Simulation summary

* reaction Ir(MeCp)(chd)* + H* → Ir(chd)* + MeCpH* on Ir(211) precovered with 5.5 H per nm², 1.82 nm² cell, MeCpH: 1-methylcyclopentadiene, chd: 1,3-cyclohexadiene: r2SCAN+rVV10//rev-vdW-DF2 (remark: the same calculation in rev-vdW-DF2 missed its lab check on clean surfaces' barriers; an adsorbate's ring lies on the surface, and has nearly left its metal; the barrier may be too low, as DFT didn't follow the whole path; a lower path may have been missed) activation barrier with respect to the separately adsorbed reactants 0.67 eV